Simulation summary

Calculations on an oxygen–hafnium divacancy (VO–VHf) in monoclinic HfO₂ (at the O site with 3 Hf neighbors (average distance 2.08 Å), spin moment 0 μB in the 0 charge state and 1 μB in the -1 charge state, with the 0 charge state in a metastable structure) with DD-r²SCAN (remark: one charge is never the lowest (negative U)) yield an acceptor ionization energy (−/0) of 2.00 eV and a charge-state transition level (−/0) under the CBM of 4.58 eV.